First-principles data

crystal; case; method; remark; C_Q(¹⁷O) [MHz]; EFG asymmetry parameter η
amorphous InGaZnO4 of low density (4.75 g/cm³); O atom (bonded to 2 In, 1 Ga and 1 Zn at 1.91 to 2.39 Å), defect-free, quenched sample 5; r²SCAN; "such values missed their lab check; a learned potential made the glass"; -2.85; 0.78